Crystal & Functional & V/N [Å3/atom] \\
\hline
D03 Cu3Al & DFT-PBEsol & 12.0 \\